First-principles data

With HSE06 ΔSCF on r²SCAN geometries, we obtain for the N–vacancy pair (VSi–NSi) in Si (charge +1, atom: N with 3 Si at 1.84 Å, part of the defect) (remark: such values missed their lab check; one k-point can split like atoms by about 0.3 eV) a N 1s BE shift referenced to the nitrogen-on-silicon defect with charge -1 of 0.85 eV.
With PBEsol ΔSCF on r²SCAN+rVV10 geometries, we obtain for an N atom (bonded to 2 C and Hf, and to Zn of the surface) of intact adsorbed Hf(NMe2)4 on clean amorphous InGaZnO₄ (coverage 0.86 per nm²) (remark: not checked against measurements; one small patch, and a learned potential made the glass; partly dissociated, with a bond stretched by over 18%) a N 1s XPS peak shift in binding energy, with N bonded to 2 C and one Hf in vapor-phase Hf(NMe2)4 set to zero of 1.36 eV.
Calculations on an N atom (bonded to N and C) of intact adsorbed benzotriazole on Ir(111)-(2×2) with 0.25 ML of O in fcc sites (coverage 0.98 per nm²) with RPBE ΔSCF on r²SCAN+rVV10 geometries (remark: not checked against measurements) yield a core-level N 1s binding-energy shift (relative to N bonded to N and C in gaseous benzotriazole, after adding the adsorbate-free surface's work function) of -0.87 eV.
Calculations on an N atom (bonded to 4 Si at 1.78 to 1.98 Å; 3.0 Å from the defect's centre; 1.8 Å into the amorphous Si3N4 from the interface) at an N vacancy (charge 0; spin moment 1 μB; 3.3 Å into the amorphous Si3N4 from the interface) in a stack of Si₃N₄-covered Si(001) with PBEsol ΔSCF on HSE06 geometries (remark: atoms' shifts narrowly missed their lab check; one small model of the interface; the mean of any spin-split line) yield a N 1s chemical shift from the average binding energy in the bulk-like region of the amorphous Si₃N₄ in the absence of the defect of 1.10 eV.
Calculations on an N atom (bonded to 2 H and N; donating an H bond to O) of intact adsorbed N2H4 on (2×2)-O/Ru(0001) (0.25 ML, hcp hollow) (coverage 0.99 per nm²) with RPBE ΔSCF on r²SCAN+rVV10 geometries (remark: not checked against measurements) yield a N 1s core-level shift relative to N bonded to 2 H and one N in gas-phase N₂H₄ after adding the work function of the adsorbate-free surface of -1.50 eV.
Calculations on an N atom (bonded to 3 Si at 1.68 to 1.82 Å; 2.8 Å from the defect's centre; 6.6 Å into the amorphous Si3N4 from the interface) at an N dangling bond (backed by two Si) (charge -1; 5.1 Å into the amorphous Si3N4 from the interface) in a stack of structural model 2 of the SiO₂ film on Si₃N₄ with HSE06 ΔSCF (remark: atoms' shifts narrowly missed their lab check; one small model of the interface) yield a N 1s core-level shift relative to the same atom in the defect-free structure of -0.90 eV.
With HSE06 ΔSCF on r²SCAN+rVV10 geometries, we obtain for an N atom (in C6H18HfN3; bonded to 2 C and Hf; N-C 1.45 Å, N-Hf 2.02 Å) of the adsorbed product of the step N-H* + Hf(NMe2)4 → N-Hf(NMe2)3* + HNMe2 on amorphous Si₃N₄ slab terminated by NH₂ (4.3 nm⁻²) and NH (4.3 nm⁻²) (coverage 0.86 per nm²) (remark: not checked against measurements; one small patch, and a learned potential made the glass; the surface is metastable, as it has a lower form; the product may have lower forms) a N 1s XPS peak shift in binding energy, with N bonded to 2 C and one Hf in vapor-phase Hf(NMe2)4 set to zero of -0.76 eV.
Calculations on N on Ge's site next to Sn on Ge's site in diamond-cubic Ge (space group Fd-3m) (at the measured lattice, charge -1, atom: N with 2 Ge at 1.91 Å and 1 Sn at 2.14 Å, part of the defect) with HSE06 ΔSCF on r²SCAN geometries (remark: such values missed their lab check; one k-point can split like atoms by about 0.3 eV) yield a N 1s BE shift referenced to the nitrogen-on-germanium defect with charge -1 of -0.34 eV.
With PBEsol ΔSCF on r²SCAN+rVV10 geometries, we obtain for an N atom (in C8H25HfN4; bonded to H, 2 C and Hf; donating an H bond to O) of reacted Hf(NMe2)4 (turned into C8H25HfN4 (with H from the slab, on Hf and O)) on HfO₂ (amorphous, 6.7 surface OH per nm²) (coverage 0.84 per nm²) (remark: not checked against measurements; one small patch, and a learned potential made the glass; other products may be lower) a N 1s XPS peak shift in binding energy, with N bonded to 2 C and one Hf in vapor-phase Hf(NMe2)4 set to zero of 1.30 eV.
With PBEsol ΔSCF on r²SCAN geometries, we obtain for B on Ga's site next to Mg on Ga's site in wurtzite GaN (space group P63mc) (charge -1, atom: N with 1 B at 1.59 Å, 2 Ga at 1.96 to 1.97 Å and 1 Mg at 2.09 Å, 1.6 Å from the defect) (remark: such values missed their lab check) a N 1s XPS chemical shift relative to the defect-free host of -0.76 eV.
Calculations on an N atom (bonded to 2 C, and to Si of the surface) of intact adsorbed pyridine on pristine CoSi₂(111) terminated by a complete Si–Co–Si triple layer (coverage 0.91 per nm²) with RPBE ΔSCF on r²SCAN+rVV10 geometries (remark: not checked against measurements) yield a core-level N 1s binding-energy shift (relative to N bonded to 2 C in gaseous pyridine, after adding the adsorbate-free surface's work function) of 0.21 eV.
With HSE06 ΔSCF on r²SCAN+rVV10 geometries, we obtain for an N atom (in C4H13N2OSn; bonded to 2 C and Sn; one of 2 alike) of the adsorbed product of the step O-Sn(NMe2)3* + H2O → O-Sn(NMe2)2(OH)* + HNMe2 (earlier: Sn(NMe2)4 binds at O-H and loses NMe2 as HNMe2) on OH-terminated α-cristobalite SiO₂(101) bearing 4.9 single Si–OH groups per square nanometer (coverage 0.61 per nm²) (remark: not checked against measurements; the product may have lower forms) a shift in N 1s binding energy from that of N bonded to 2 C and Sn in tetrakis(dimethylamido)tin(IV) vapour of 0.83 eV.
With PBEsol ΔSCF on r²SCAN geometries, we obtain for P on Si's site next to interstitial N in 4H-SiC (space group P63mc) (4H polytype, charge 0, on the Si site with 4 C at 1.89 to 1.90 Å, atom: N with 1 C at 1.42 Å, 1 P at 1.57 Å and 1 Si at 1.98 Å, part of the defect) (remark: such values missed their lab check) a N 1s BE shift referenced to the nitrogen-on-carbon defect with charge +1 of -1.68 eV.
Calculations on an N atom (bonded to 3 Si at 1.71 to 1.84 Å; 5.7 Å into the amorphous Si3N4 from the interface at the metal face (0001) of Al0.25Ga0.75N) in a stack of Si3N4 on the polar faces of Al0.25Ga0.75N with r²SCAN ΔSCF on HSE06 geometries (remark: atoms' shifts narrowly missed their lab check; one small model of the interface; includes this model's interface dipole) yield a ΔBE(N 1s) vs. the Al₀.₂₅Ga₀.₇₅N interior mean of 0.24 eV.
With PBEsol ΔSCF on r²SCAN+rVV10 geometries, we obtain for an N atom (in C9H24HfN3; bonded to 2 C and Hf; accepting an H bond from O) of the adsorbed product of the step O-H* + Hf(NEtMe)4 → O-Hf(NEtMe)3* + HNEtMe on hydroxylated bixbyite In2O3(111), with 3.4 bridging OH per nm² (coverage 0.56 per nm²) (remark: not checked against measurements; the product may have lower forms; less sure, as electrons probably drifted into a level that the hole pulls down) a N 1s binding energy shift vs. N bound to 2 C and Hf in gaseous TEMAH of -0.79 eV.
Calculations on an N atom (bonded to H, N and C, and to W of the surface) of intact adsorbed 1,2,4-triazole on clean W(110) surface (coverage 0.88 per nm²) with RPBE ΔSCF on r²SCAN+rVV10 geometries (remark: not checked against measurements) yield a core-level N 1s binding-energy shift (relative to N bonded to H, C and N in gaseous triazole, after adding the adsorbate-free surface's work function) of -2.30 eV.
With PBEsol ΔSCF on r²SCAN+rVV10 geometries, we obtain for an N atom (bonded to 2 C) of intact adsorbed 1,2,4-triazole on pristine TiN(100) (coverage 0.86 per nm²) (remark: not checked against measurements; a charge-transfer final state, so the main line may lie higher) a core-level N 1s binding-energy shift (relative to N bonded to 2 C in gaseous triazole, after adding the adsorbate-free surface's work function) of -2.45 eV.
With PBEsol ΔSCF on HSE06 geometries, we obtain for an N atom (bonded to 1 Al at 1.91 Å and 3 Ga at 1.95 to 2.11 Å; 3.1 Å from the defect's centre; 6.2 Å into the Al0.25Ga0.75N from the interface at the N face (000-1) of Al0.25Ga0.75N) at an N vacancy (charge -1; 6.1 Å into the Al0.25Ga0.75N from the interface at the N face (000-1) of Al0.25Ga0.75N) in a stack of Al₀.₂₅Ga₀.₇₅N(0001)–Al₂O₃ interface structure (remark: atoms' shifts narrowly missed their lab check; one small model of the interface; the glass has partly ordered) a N 1s core-level shift relative to the same atom in the defect-free structure of -0.43 eV, an initial-state term of ΔEB(N 1s) relative to the same atom in the defect-free model of -0.24 eV and a final-state term of ΔEB(N 1s) relative to the same atom in the defect-free model of -0.19 eV.
With HSE06 ΔSCF on r²SCAN+rVV10 geometries, we obtain for an N atom (bonded to 2 C and Si, and to Al of the surface; one of 2 alike) of intact adsorbed SiH(NMe2)3 on bare AlN(10-10) (coverage 1.08 per nm²) (remark: not checked against measurements; at best metastable, as a reacted form is lower) a ΔBE(N 1s) vs. N bonded to 2 C and Si in SiH(NMe2)3(g) of 1.72 eV.
Calculations on the H–O complex (Hᵢ–O_N) in c-BN (charge 0, atom: N with 4 B at 1.53 to 1.59 Å, 1.9 Å from the defect) with HSE06 ΔSCF on r²SCAN geometries (remark: such values missed their lab check) yield a N 1s XPS chemical shift relative to the defect-free host of -0.22 eV.
Calculations on an N atom (bonded to 2 C and Si, and to Al of the surface) of intact adsorbed SiH3(NEt2) on pristine NiAl(110) (coverage 1.08 per nm²) with RPBE ΔSCF on r²SCAN+rVV10 geometries (remark: not checked against measurements) yield a core-level N 1s binding-energy shift (relative to N bonded to 2 C and Si in gaseous SiH3(NEt2), after adding the adsorbate-free surface's work function) of -0.23 eV.
With RPBE ΔSCF on r²SCAN+rVV10 geometries, we obtain for an N atom (in C2H6N; bonded to 2 C, and to 2 Pt of the surface) of the adsorbed product of the step SiMe3(NMe2) → SiMe3* + NMe2* on clean Pt(111) surface (coverage 0.94 per nm²) (remark: not checked against measurements; the program warned about the relaxation's electronic state; the product may have lower forms) a N 1s binding energy plus the adsorbate-free surface's work function, minus the 1s binding energy of N bonded to 2 C and one Si in gas-phase Me3SiNMe2 of 0.41 eV.
With r²SCAN ΔSCF on r²SCAN+rVV10 geometries, we obtain for an N atom (bonded to H and 2 Si) of intact adsorbed SiMe3(NHSiMe3) on bare C54-phase TiSi₂(001) (coverage 0.64 per nm²) (remark: not checked against measurements; the thin slab distorts; the surface is metastable, as it has a lower form; a bond of the surface opens; the hole is probably overscreened in this small cell) a core-level N 1s binding-energy shift (relative to N bonded to H and 2 Si in gaseous SiMe3(NHSiMe3), after adding the adsorbate-free surface's work function) of -0.55 eV and a final-state (screening) part of the N 1s shift (relative to N bonded to H and 2 Si in gaseous SiMe3(NHSiMe3), after adding the adsorbate-free surface's work function) of -1.40 eV.
Calculations on an N atom (bonded to 2 C and Si, and to Si of the surface) of intact adsorbed SiH3(NiPr2) on pristine (010) facet of Pnma NiSi (smallest lattice constant b) (coverage 0.89 per nm²) with r²SCAN ΔSCF on r²SCAN+rVV10 geometries (remark: not checked against measurements; the thin slab distorts; the surface is metastable, as it has a lower form) yield a vacuum-referenced N 1s BE shift (adsorbate-free substrate's work function added) from the gas-phase SiH₃(NiPr₂) value for N with bonds to 2 C and Si of 0.43 eV, an initial-state part of the N 1s shift (relative to N bonded to 2 C and Si in gaseous SiH3(NiPr2), after adding the adsorbate-free surface's work function) of 3.10 eV and a final-state (screening) part of the N 1s shift (relative to N bonded to 2 C and Si in gaseous SiH3(NiPr2), after adding the adsorbate-free surface's work function) of -2.67 eV.